{"formula": "CdHg2S4Zn", "sg": "I-4, #82", "xc": "HSE06", "theoretical direct band gap [eV]": 1.45}
{"formula": "Mg2NF", "sg": "I41/amd", "lab value": "density = 3.07 g/cm³ (tetragonal, X-ray density, powder X-ray diffraction)", "xc": "HSE06", "theoretical direct band gap [eV]": 3.68, "density [g cm⁻³]": 3.10, "formation energy with respect to competing phases [meV per atom]": 6}
{"formula": "Cu2Se3SiTeZn", "sg": "P1, #1", "xc": "HSE06+D3", "theoretical direct band gap [eV]": 1.97, "bandgap calculated with spin–orbit coupling (SOC) [eV]": 1.85, "density [g cm⁻³]": 5.59, "formation energy with respect to competing phases [meV per atom]": 13}
{"formula": "F6Hg3O2Ti", "sg": "R-3m, #166", "xc": "HSE06+D3", "theoretical direct band gap [eV]": 2.71, "bandgap calculated with spin–orbit coupling (SOC) [eV]": 2.60, "density [g cm⁻³]": 7.64, "formation energy with respect to competing phases [meV per atom]": 13}